| Crystal | Space group | Functional | Distance between the nearest thallium and barium atoms [angstrom] | Distance between the nearest barium and iodine atoms [angstrom] |
|---|---|---|---|---|
| TlBa5I4 | No. 87 | r²SCAN+rVV10 | 3.36 | 3.51 |